First-principles data

Cs2Mg25H52 [C2/m], (001) surface by DD-RSH-CAM, as a correction to r2SCAN+rVV10 → IP (DD-RSH-CAM) 3.67 eV, E_vac − E_CBM (DD-RSH-CAM) -1.42 eV
Nb16CsC8P4Se8 [P-6m2, hexagonal] by r2SCAN → modulus of elasticity in shear 30 GPa, Young's modulus of elasticity 76 GPa
TiHfSr3BaO8(110) surface [Amm2, orthorhombic] by r2SCAN → specific surface energy 1.0 J m-2
Pb2Zr3Sc2B8 [P-6m2, hexagonal] by PBEsol → K0 135 GPa
Zn3Mg4O7 [P63, hexagonal] by r2SCAN → E_form -2.3 eV/atom
BeZr3Si3 [Cmcm, orthorhombic] by r2SCAN → total magnetic moment per atom 0.0 μB per atom
Hf4YN6 [Cmcm, orthorhombic] by r2SCAN → cell volume per atom 12 Å³/atom
RaCaTi2O6 [Pm-3m] by r2SCAN+rVV10 → calculated min. direct gap 2.24 eV
NbAcO4 [I41/a, tetragonal] by r2SCAN, of the electrons alone, at long wavelengths → optical birefringence 0.040, refr. index 2.006
Cu4Te5Se(100) surface [Pmmn, orthorhombic] by r2SCAN → specific surface energy 0.2 J m-2
TiRb2Cl4 [C2/c, monoclinic] by r2SCAN+U → cell volume per atom 30 Å³/atom
Pt6Si [P4/mmm, tetragonal] by r2SCAN+rVV10 → E_form -0.3 eV/atom